* uncovered monoclinic HfO2 (001), etch step (*Cl)3(*O)(*OH)HfCl → the surface without it + HfCl4(g) (HfCl4 leaving; once the site has reacted with 4 HCl), A = 1.06 nm² per surface cell: ωB97M-V//r²SCAN+rVV10 (remark: not checked against measurements; it's only for a move to another site; the surface is metastable, as it has a lower form) reaction energy excluding product desorption -1.01 eV
* β-silicon carbide, aluminum interstitial defect (Al_i), charge state +3, free-carrier scattering neglected: PBEsol (partly with r²SCAN force constants) + T-matrix and Boltzmann transport (remark: the same calculation in r2SCAN missed its lab check on dopants that give free carriers; the defect's scattering is probably a little low; may not be converged in the phonon mesh) n_defect for a 10% reduction in κ_L at 300 K 6.8e+18 cm⁻³, n_defect for a 50% reduction in κ_L at 300 K 1.4e+20 cm⁻³
* gas-phase dissociative ionization e⁻ + MoCl4(NCMe) → MoCl4⁺ + MeCN + 2 e⁻, NCMe: acetonitrile: r²SCAN-D4//ωB97X-D3(BJ) (remark: not checked against measurements) thermochemical threshold E_th(0 K) 9.41 eV
* hydroxylated α-cristobalite SiO2(101) (single silanols, 4.9 OH/nm²), band of the bend of OH bonded to Hf and Si (mixed with the bend of OH bonded to Si; motion of the slab's own bonds; the higher in wavenumber of 2 such; 2 modes per cell) at the reacting site before the step Hf-O-H* + SiCl4 → Hf-O-SiCl3* + HCl (earlier: HfCl4 binds at O-H and loses Cl as HCl, then H2O replaces the grafted group's Cl with OH, releasing HCl (three times)), A_cell = 1.6 nm²: r²SCAN+rVV10 contribution of the assigned motion to the band 41 %
* bare (100) face of TiN, bis(ethylcyclopentadienyl)ruthenium adsorbed on a full inhibitor layer of benzenethiol (bound by PhSH → C6H5S* + ½ H2; 2.8 per nm²), less one molecule per cell,, slab cell with a surface area of 1.78 nm²: transition-state theory on r²SCAN+rVV10 (remark: not checked against measurements; its electronic state is in doubt; with estimated vibrations) Arrhenius E_des for intact molecular desorption at 250 °C 0.80 eV, log10 of the prefactor of molecular desorption in s⁻¹ at 250 °C 18.2, lg(k_des/s⁻¹), molecular desorption, T = 150 °C 8.7, lg(k_des/s⁻¹), molecular desorption, T = 250 °C 10.5, lg(k_des/s⁻¹), molecular desorption, T = 350 °C 11.8
* gaseous Al(OH)2, name: dihydroxoaluminium: B2GP-PLYP-D3(BJ)//ωB97X-D3(BJ) (remark: not checked against measurements) first vertical ionization energy 8.17 eV, vertical electron affinity EA_v 1.06 eV, electron affinity E(optimized neutral) − E(optimized anion) 1.33 eV, anion vertical electron detachment energy (VEDE) 1.69 eV
* SiCl2N(C(CH3)(NCH(CH3)2))(CH(CH3)2)* → SiClN(C(CH3)(NCH(CH3)2))(CH(CH3)2)* + Cl* on the Co/Si-terminated CoSi2(110) surface: r²SCAN+rVV10//rev-vdW-DF2 (remark: the same calculation in rev-vdW-DF2 missed its lab check; the saddle has no imaginary mode on a rigid slab) activation energy from the adsorbed reactant 0.37 eV
* gaseous SnI4⁻, doublet, anion of: tin tetraiodide: ωB97X-D3(BJ) E_ZPE 0.049 eV, lowest harmonic wavenumber ν̃_min 11 cm-1, max. harmonic vib. freq. 186 cm-1
* polar Pca2₁ Hf0.5Zr0.5O2 containing Sr on 3.12% of cation sites together with compensating O-site vacancies on 1.56% of O sites, σ = 0, single SQS configuration, Zr16Hf15SrO63: r²SCAN+rVV10 (remark: not checked against measurements) a lattice parameter 5.262 Å, unit-cell edge b 5.046 Å, c lattice parameter 5.087 Å
* copper (Cu) (#225), cleavage through a sheet of Ni on Cu sites in the (111) plane, 1 Ni per 4 primitive in-plane unit cells (planar density 4.52 × 10¹⁴ cm⁻²), electrically neutral cell, fracture plane between layers initially 2.06 Å apart: r²SCAN+rVV10 on r²SCAN geometries (remark: not checked against measurements) relaxed W_sep (total for the two surfaces) 3.92 J/m²
* gaseous CHFI, name: fluoroiodomethyl radical: B2GP-PLYP-D3(BJ)//ωB97X-D3(BJ) (remark: not checked against measurements) first vertical ionization energy 8.60 eV, vertical electron affinity EA_v 0.34 eV, electron affinity E(optimized neutral) − E(optimized anion) 1.47 eV, anion vertical electron detachment energy (VEDE) 2.58 eV
* thermal atomic layer deposition of Mo on Mo(110) from Mo(CH2CHCH2)4 and O2, with Mo(CH2CHCH2)4 dosed first, doses: 10 Pa for 2 s then 100 Pa for 10 s, with 5 s purges: a mean-field microkinetic model on r²SCAN+rVV10//rev-vdW-DF2 (worse than guessing on published processes) (remark: this model missed its lab check; the precursor already loosens a ligand as it lands; the model has no sink for the precursor's carbon, so any that stays limits growth; saturation is unsure, as dense layers rebuild the surface; no growth of Mo, with solid MoO2 favoured; that may be false, as this functional puts deposition too far uphill) net growth per cycle (GPC) of Mo at 100 °C 0.00 atoms/nm², net growth per cycle (GPC) of Mo at 200 °C 0.00 atoms/nm², net growth per cycle (GPC) of Mo at 300 °C 0.00 atoms/nm², net growth per cycle (GPC) of Mo at 400 °C 0.00 atoms/nm²
* amorphous Si3N4 with 4.3 NH2 and 4.3 NH per nm², reaction Mo(CO)6 → Mo(CO)5* + CO at a full inhibitor layer of trichloro(propyl)silane (bound by Si(nPr)Cl3 + H* → SiC3H7Cl2* + HCl; 2.6 per nm²), less one molecule per cell,, 1.16 nm² cell: HSE06-D3(BJ)//r²SCAN+rVV10 (remark: not checked against measurements; its edge-sharing tetrahedra may be unusually reactive; one patch of a glass that a learned potential made; the slab has a lower form) ΔE_TS (vs. separated reactants) 1.33 eV, activation energy E_a referenced to the adsorbed state 1.91 eV, transition-state energy difference between the inhibited and uninhibited surfaces (inhibited − uninhibited, each at its best site) 0.85 eV, ΔE_rxn (separated reactants → adsorbed products) 0.67 eV, reaction energy between isolated reactants and isolated products 0.81 eV
* parallel bilayer of Bi2Se3 on InSe in AbbA CaBcA stacking, stacking sequence read from the bottom up, capital letters denote anions, lattice-matched by strain: HSE06 on r²SCAN+rVV10 geometries (remark: not checked against measurements) calculated band-gap energy 1.3 eV
* free-standing monolayer ZrNCl (β): rev-vdW-DF2 (remark: such values missed their lab check) vacuum-referenced valence band maximum -6.88 eV
* SiH4(ads) on Si-terminated WSi2(112), tetragonal phase: detailed balance with unit sticking on optB88-vdW//rev-vdW-DF2 (remark: the same calculation in rev-vdW-DF2 missed its lab check on binding energies) log10 k_des(200 °C) in s⁻¹ 11.0, log10 k_des(300 °C) in s⁻¹ 11.3, log10 k_des(400 °C) in s⁻¹ 11.5